Computed values

DFT (r2SCAN) predicts that CaLaAg4 (F-43m, #216) has an interband ε2 (0.5 eV) of 101, an interband ε2 (0.75 eV) of 77, an interband ε2 (1 eV) of 29, an interband ε2 (1.25 eV) of 21, an interband ε2 (1.5 eV) of 17 and an interband ε2 (2 eV) of 10. DFT (r2SCAN) predicts that ZrPtZn3 (P2_1/m, #11) has an interband ε2 (0.5 eV) of 67, an interband ε2 (0.75 eV) of 43, an interband ε2 (1 eV) of 28, an interband ε2 (1.25 eV) of 24, an interband ε2 (1.5 eV) of 21 and an interband ε2 (2 eV) of 19. DFT (r2SCAN) predicts that YMn2Si2C (P4/mmm) has an interband ε2 (3 eV) of 12 and an interband ε2 (5 eV) of 11. DFT (r2SCAN) predicts that Ir5CuZn6 (Cmmm, #65) has an interband ε2 (0.5 eV) of 85, an interband ε2 (0.75 eV) of 41, an interband ε2 (1 eV) of 24, an interband ε2 (1.25 eV) of 19, an interband ε2 (1.5 eV) of 17 and an interband ε2 (2 eV) of 16.